First-principles data

According to DFT-r2SCAN, Na3LiNb4O12 (C2) (remark: doubtful: the cell and its end members may not have kept one structure) has an energy of mixing ΔE_mix (reference states: LiNbO3 and NaNbO3, both in space group C2/c) of -4.363 meV per atom.